{"formula": "cubic YP", "sg": "F-43m, cubic", "xc": "PET-MAD-S 1.6 (machine-learned potential)", "Hill shear modulus [GPa]": 5.18, "aggregate Young's modulus Y (VRH) [GPa]": 15.10, "total energy with respect to the NaCl-type structure [meV/atom]": 554.6, "Poisson's ratio (Hill)": 0.456, "polycrystalline longitudinal sound velocity [km s⁻¹]": 4.487, "transverse elastic wave velocity in the polycrystal [km s⁻¹]": 1.272}
{"formula": "tetragonal ZnNiFeCr", "sg": "P4mm, tetragonal", "xc": "DFT-r2SCAN", "density of states within about 0.2 eV of the Fermi energy [states/eV per atom]": 0.668, "mean Fermi speed [10⁵ m/s]": 2.830, "spin polarisation near the Fermi level [%]": -39.57, "largest atomic spin magnetic moment [Bohr magnetons]": 3.299}